Computed values

1. Ag2LaO4 [I4_1/a], (001)-plane biaxial strain: +0.75%: SG4 volume per atom 14 A^3/atom
2. CdAu6Mn [C2/m]: MACE-MPA-0 (machine-learned potential) volume per atom 18 A^3/atom
3. CsTe [P-62m], at a pressure of 0.5 GPa: DFT (r2SCAN) volume per atom 53 A^3/atom
4. CrMn2ZnO6 [R3]: DFT-PBEsol volume per atom 10 A^3/atom
5. CsGaCdCl6 [P312]: DFT (r2SCAN) volume per atom 32 A^3/atom
6. Ir2NpSi2 [P4/nmm], +2.25% strain applied along the [001] axis: DFT-PBEsol (remark: not the ground state) volume per atom 16 A^3/atom
7. TlCdCrCl6 [P312]: DFT-PBEsol volume per atom 28 A^3/atom
8. MoTa7 [I4/mmm]: DFT-PBEsol volume per atom 17 A^3/atom
9. GaHg2CuSe3S [Cm]: DFT-PBEsol volume per atom 24 A^3/atom
10. Au2PBi [I-42d]: PET-OMAD-S (machine-learned potential) volume per atom 23 A^3/atom
11. Cr5Mn3 [Im-3m]: DFT (r2SCAN) volume per atom 11 A^3/atom
12. AlLiTl2H6 [Fm-3m]: DFT (LDA) volume per atom 11 A^3/atom
13. Sn2TiBaO6 [P4mm]: MACE-MPA-0 (machine-learned potential) (remark: doubtful: it relaxed to a cell whose proportions differ from the given one's by over 8%) volume per atom 14 A^3/atom
14. Si2CSn [Pmm2]: DFT (r2SCAN) volume per atom 17 A^3/atom
15. TiPtGeSi [P4mm]: DFT (r2SCAN) volume per atom 15 A^3/atom
16. LuInS3 [Cmc21]: MACE-MPA-0+D3(BJ) (machine-learned potential) volume per atom 25 A^3/atom